DFT results

Compound	Space group	Case	Theory	Result
rhombohedral potassium metaborate (KBO$_2$)	R$\bar{3}$c	mobile electrons	HSE06+SOC	Seebeck coefficient (1e+18 cm⁻³ doping, 600 K) -514 uV/K; Seebeck coefficient (1e+19 cm⁻³ doping, 600 K) -318 uV/K; Seebeck coefficient (1e+20 cm⁻³ doping, 600 K) -139 uV/K
Sr4AsPBr2	P2/m	-	r2SCAN+rVV10	single-axis rms displacement u$_{rms}$ (Sr, 298 K) 0.105 Å; single-axis rms displacement u$_{rms}$ (As, 298 K) 0.101 Å; single-axis rms displacement u$_{rms}$ (P, 298 K) 0.102 Å; single-axis rms displacement u$_{rms}$ (Br, 298 K) 0.134 Å
cubic Y2MnSe4	No. 227	absolute temperature 600 K	r2SCAN+rVV10	cubic anharmonic force as a percentage of the harmonic force at classical thermal displacements 28; percentage of the inverse lifetime of heat-carrying phonons due to four-phonon collisions 17; percentage contribution of tunneling to thermal conductivity 11
orthorhombic AlLaBaO$_4$	P2$_1$2$_1$2$_1$	holes in the valence band	HSE06+SOC	Seebeck coefficient (1e+18 cm⁻³ doping, 900 K) 838 uV/K; Seebeck coefficient (1e+19 cm⁻³ doping, 900 K) 640 uV/K; Seebeck coefficient (1e+20 cm⁻³ doping, 900 K) 441 uV/K; Seebeck coefficient (1e+21 cm⁻³ doping, 900 K) 244 uV/K